Cu3Rh3S8 (space group R-3m), P_S center (next to 1 Cu and 3 Rh), P doping level: 12.5% / hybrid DFT (HSE06) / DOS within ~0.4 eV of E_F 0.423 states/eV per atom